Calculated properties

With rev-vdW-DF2, we obtain for a 6-atom Sb cluster on Si(111), with one H on each top Si atom (lowest form found, unreacted with the surface) (remark: the same calculation in r2SCAN+rVV10 missed its lab check; rests on an intact structure that is metastable against reacting with the surface) an average adatom–adatom binding energy per atom of the cluster, isolated-adatom reference (positive = attractive) of 2.29 eV, a ΔE for detaching one adatom to infinite separation on the surface of 2.82 eV, an energy released per atom on forming the adsorbed cluster from free gas-phase atoms (positive if exothermic) of 2.48 eV, a fragmentation energy into adsorbed clusters of 4 and 2 atoms of 1.25 eV and a fragmentation energy into adsorbed clusters of 3 and 3 atoms of 2.71 eV.

With rev-vdW-DF2, we obtain for MoOBr₂ adsorbed on the Mo (111) facet (remark: this method missed its lab check on binding energies) a free energy of adsorption with harmonic vibrational contributions at 200 °C and 10 Pa of -5.14 eV, a free energy of adsorption with harmonic vibrational contributions at 300 °C and 10 Pa of -4.84 eV and a free energy of adsorption with harmonic vibrational contributions at 400 °C and 10 Pa of -4.54 eV.

With DFT-r2SCAN, we obtain for substitutional Zn on the Sn site in tetragonal rutile stannic oxide (charge state -2) (remark: such values missed their lab check) an O 1s BE(defective) − BE(pristine), initial state only, 4-atom mean for the lower-valued of 2 kinds of site at 2.1 Å from the defect centre of -1.53 eV, an initial-state ΔEB(O 1s) w.r.t. perfect crystal (avg. of 2 atoms at r = 2.1 Å from defect center, higher-valued of 2 site types at this r) of -1.38 eV and an average change in oxygen 1s binding energy from its perfect-crystal value for 4 atoms 3.6 Å from the defect center (initial-state approximation) of -0.67 eV.

Calculations on O_i in a-In-Zn-O (In:Zn = 5:1) (at a site where it rests at charge 0 as a peroxide ion, with O bonded to In at 2.24 Å, In at 2.26 Å, In at 2.48 Å, and O bonded to Zn at 1.99 Å, In at 2.16 Å, In at 2.47 Å, Fermi level at the conduction band minimum, against ½O2) with HSE06 (relaxed in HSE06) (remark: a learned potential made the glass; not checked against measurements, and a related check on crystals missed; one site in one model) yield a formation energy in charge state 0 of 0.66 eV and a formation energy in charge state -2 of -0.54 eV.

With DFT-r2SCAN, we obtain for an In atom (bonded to 5 O and 1 H; to 6 O without the defect; 2.35 Å from the defect) at an O vacancy holding two H (charge +2; as one H on metal and a hydroxyl; the missing O was bonded to 2 In and 1 Ga; nearest metals Ga at 1.8 Å, In at 2.4 Å, Zn at 2.9 Å, In at 3.0 Å and In at 3.7 Å) in InGaZnO₄ quenched into the amorphous state at 270 K ps⁻¹ (remark: not checked against measurements; a learned potential made the glass; without the cell's charged background, about 0.2 eV higher per unit of positive charge; with the core hole its sign may differ) an In 1s binding energy shift without final-state effects, relative to the In average in the defect-free film of 0.61 eV and a ΔEB(In 1s, initial state) with respect to the same site in the defect-free cell of 0.47 eV.

Calculations on the band of the less bonded N-H stretch of hydrogen-bonded NH2 bonded to Mo and Si (one mode per cell) at the reacting site after the step Mo(CO)6 → Mo(CO)5* + CO on (0001)-oriented β-Si₃N₄ with 6.0 NH₂ and 6.0 NH surface species per nm² (in-plane cell area of 1.5 nm²) with r²SCAN+rVV10 (remark: the product may have lower forms) yield a mean bond length ⟨r⟩ of the stretching bonds of 1.021 Å, an axial component of the bond's Cartesian interatomic force constant of 38.5 eV/Å² and a hydrogen-bonded H···N separation of 2.43 Å.

With r²SCAN + T-matrix and Boltzmann transport, we obtain for substitutional Na on the Si site in 4H-carborundum (4H, Si(k) site, q = -3, defect concentration 1×10²⁰ cm⁻³, free-carrier scattering neglected) (remark: this method missed its lab check on dopants that give free carriers; the defect's scattering is probably a little low) an average rate of phonon scattering by defects at 2 THz from bond-stiffness changes alone of 0.25 ns⁻¹, an average rate of phonon scattering by defects at 3 THz from bond-stiffness changes alone of 1.4 ns⁻¹, an average rate of phonon scattering by defects at 4 THz from bond-stiffness changes alone of 6.9 ns⁻¹, an average rate of phonon scattering by defects at 6 THz from bond-stiffness changes alone of 310 ns⁻¹, an average rate of phonon scattering by defects at 8 THz from bond-stiffness changes alone of 100 ns⁻¹ and an average rate of phonon scattering by defects at 12 THz from bond-stiffness changes alone of 110 ns⁻¹.

With DFT-HSE06, we obtain for substitutional Al on the Zr site in hafnium zirconate (HfZrO₄) (No. 7) (polar orthorhombic phase, Hf and Zr in alternate (001) planes, charge +1, spin 1, about C1 symmetry, nucleus: Al with 6 O at 1.90 to 2.03 Å, part of the defect, 1.95 Å from the atom with the most spin) (remark: a lower, rearranged state exists; the isotropic part lacks core polarization) a smallest-magnitude principal component of A(²⁷Al) of -20.0 MHz, an intermediate-magnitude principal component of A(²⁷Al) of -20.2 MHz and a principal ²⁷Al hyperfine coupling of largest magnitude of -21.4 MHz.